{"formula": "ordered In0.625Ga0.375Se0.875S0.125", "sg": "P1", "case": "neutral In interstitial, 32-atom host supercell, chemical potentials taken from the elemental phases", "xc": "HSE06+D3(BJ)", "remark": "doubtful: it includes the strain energy of another functional's geometry", "formation energy E_f [eV]": 1.57}